Calculated properties

Within MACE-MPA-0+D3(BJ) (machine-learned potential), pseudocubic Si₃P₄ (P4̄3m, cubic) (biaxially strained by -0.75% in the (110) plane) is found to have a volume of 18 Å³ per atom.

LaLi4In (Cmmm) was studied in SOGGA, where its volume equals 22 Å³ per atom.

Within AM05, trigonal Ga₆P₂AsSb₃ (P3m1, trigonal) is found to have a volume of 25 Å³ per atom.

tetragonal TiMoAu (P4/nmm, tetragonal) was studied in SevenNet-0 (machine-learned potential), where its volume equals 16 Å³ per atom.

monoclinic Mg₃ZnGe₂O₈ (Cm, monoclinic) was studied in GGA-PBEsol, where its volume equals 10 Å³ per atom.

Within r²SCAN, orthorhombic V₅In (Cmmm, orthorhombic) is found to have a volume of 14 Å³ per atom.

rhombohedral SnInSeS (R3m, rhombohedral) was studied in r²SCAN, where its volume equals 25 Å³ per atom.

tetragonal InAuCu₂Sn₈ (I4/mmm, tetragonal) was studied in N12, where its volume equals 25 Å³ per atom.